Calculated properties

| compound | symmetry | system | measured | functional | remark | result |
|---|---|---|---|---|---|---|
| germania | C2/m, No. 12 | - | GeO2 (phase not stated): formation enthalpy = -138.7 kcal/mol (crystalline) | r²SCAN | - | energy of formation -1.70 eV per atom |
| Au3PO4 | P-43m, No. 215 | - | - | PBEsol | - | volume 14.4 Å³ per atom |
| Na2TaVS4 | P-6, No. 174 | - | - | PBEsol | doubtful: two programs disagree under PBEsol | median energy of the optical transitions 2.940 eV |
| NiAs-type aluminum arsenide | P6_3/mmc, No. 194 | ε_[0001] = +1%, uniaxial | - | MACE-MPA-0 (machine-learned potential) | - | energy relative to the unstrained cell 0.637 meV/atom; uniaxial stress, positive in tension 1.111 GPa |
| TiCrIrZn | F-43m, No. 216 | ε_[001] = -1%, uniaxial | - | PBEsol+DMFT | - | largest lasting moment of a d shell in the paramagnet 3.086 μB; largest instantaneous moment of a d shell 3.391 μB |
| Sc4IrAg2Zn | R-3m, No. 166 | - | - | HSE06 | - | energy of formation -0.56 eV per atom |
| YTiAu6 | Pmm2, No. 25 | - | - | r2SCAN+SOC | - | density of states within about 0.2 eV of the Fermi level 0.480 states/eV per atom |
| In3GaTeSe2S | Cm, No. 8 | Cm configuration, 0% heteroatomic pairs | - | HSE06+D3 | - | volume 30.0 Å³ per atom |
| infinite-layer YNiO2 | - | - | - | PBEsol | - | density 6.668 g/cm³; mean distance to the nearest neighbour 2.038 Å; lattice constant a 3.802 Å; lattice constant c 3.094 Å; mean distance from the Y site to its 8 nearest neighbours 2.451 Å |
| VCrGaC | P-3m1, No. 164 | - | - | HSE06 | doubtful: it includes the strain energy of another functional's geometry | energy of formation -0.14 eV per atom |
| Cs2InF5 | P4/mmm, No. 123 | +1.5% biaxial strain parallel to (001) | - | HSE06 | - | lattice constant a 6.866 Å; lattice constant c 4.248 Å; density 3.944 g/cm³; mean distance to the nearest neighbour 2.366 Å; shortest distance from Cs to its first shell of neighbours 3.246 Å; longest distance from Cs to its first shell of neighbours 3.433 Å |
| strontium zirconium selenide | Pnma, No. 62 | ε_[001] = -1%, uniaxial | - | r²SCAN | - | lattice constant a 9.090 Å; lattice constant b 3.994 Å; lattice constant c 14.43 Å; density 5.272 g/cm³; mean distance to the nearest neighbour 2.750 Å; shortest distance from Sr to its first shell of neighbours 3.165 Å |